Computed values

At the r2SCAN meta-GGA level, N substituting for C in La₆In₂CO (space group Fm-3m, No. 225) (1/4 substitution) shows a unit-cell parameter a of 10.31 angstrom, an average nearest-neighbor distance at the 6-coordinate dopant site of 2.547 angstrom and a relative change in volume per atom of -0.824 %.
At the WC level, YNbN₂O (space group Pmc2₁, No. 26) (remark: doubtful: it includes the strain energy of another functional's geometry) shows a formation energy from the elements of -1.97 eV atom⁻¹.
At the r²SCAN+D3(BJ) level, a neutral vacant Ti site in TiClI₂ (space group Ama2, No. 40) (32-atom host supercell) shows a total spin magnetic moment of the cell of 4 μB and a max. atomic spin moment m_s of 0.976 μB.
At the r²SCAN+SOC level, a SrCaNF(11-20) slab (space group R3m, No. 160) (film thickness 9.0 Å) shows a conduction band minimum below the vacuum level of 1.68 eV.